Calculated properties

When SrGe5 (Imma) is calculated with r2SCAN, the absorption of a small sphere in water (400 to 700 nm) is 9.1 μm²/μm³ and the absorption of a small sphere in water (700 to 1350 nm) is 3.1 μm²/μm³.